SnIrTe(001) (space group P21/c, No. 14) / r2SCAN (remark: on (001), next to Ir) / r2SCAN E_act for surface dissociation of CH4 (gas-phase initial state) 0.82 eV / E_a(CH4* dissociation, r2SCAN) 0.90 eV / r2SCAN transition-state energy for CH4 dissociation 0.82 eV / final-state energy for CH4 dissociation onto adjacent sites (r2SCAN) 0.59 eV
Sn2O3 (space group R-3, No. 148) / HSE06 / computed E_g^dir 3.50 eV
Li2Ir2Zn3Ga (space group Pn-3m, No. 224) / r2SCAN / volume per atom 13 Å³ per atom
antifluorite Rh2As / r²SCAN+rVV10 / bulk elastic modulus 219 GPa
La5AuTe4 (space group I4/m, No. 87) / r²SCAN+rVV10 / magnetization M 0.0 Bohr magnetons per atom
Be2PoTe (space group Pmc21, No. 26) / HSE06 / computed band-gap energy 2.4 eV
AgTi2O5(130) (space group Cmcm, No. 63) / r2SCAN / γ_surf 0.7 J/m2
SnGeTe2 (space group R3m) / r²SCAN+rVV10 / E_form -0.1 eV per atom
Cd2ZnTe3 (space group Cc, No. 9) / r²SCAN+rVV10 / magnetization M 0.0 Bohr magnetons per atom
Na2DyReO6 (space group P21/c), ion: H, by: interstitial, directions: 3 / a learned potential (on structures that it relaxed and DFT didn't) / 3D migration barrier of interstitial H (machine-learning potential) 0.60 eV
Na7Cu3HgP4 (space group P1, No. 1) / r2SCAN / elastic shear modulus 18 GPa / Young's modulus (Y) 45 GPa
Cd4Ta3SbO14 (space group R-3m, No. 166) / r2SCAN / bulk elastic modulus 176 GPa
Cu2Te3 (space group C2/m, No. 12) / rev-vdW-DF2 / volume per atom 23 Å³ per atom
CdIn4As4S (space group R3m, No. 160) / G₀W₀@r²SCAN (with r²SCAN's spin-orbit coupling added) / computed minimum direct band gap (G0W0+SOC) 0.28 eV / computed offset of the smallest direct gap above the band gap in G0W0 with SOC 0.00 eV
MgSnN2 (space group Fd-3m, No. 227), substitutional aluminum impurity at the tin site (Al(Sn)) / the study of a defect (r²SCAN+rVV10, against HSE06's band edges, with one trapped carrier's self-interaction removed) / defect formation energy for a midgap Fermi level, minimized over the allowed atomic chemical potentials 0.80 eV
Bi7SbO12 (space group P1, No. 1) / r2SCAN / E_form -1.3 eV per atom